First-principles data

When an O atom (bonded to 2 Ga and 1 Zn at 1.78 to 2.09 Å) in InGaZnO4 (amorphous, quench rate = 270 K/ps) (melt-quench model no. 1, without defects) is calculated with LAK on r2SCAN geometries (remark: such values missed their lab check; a learned potential made the glass), the quadrupole coupling C_Q of ¹⁷O is 4.42 MHz.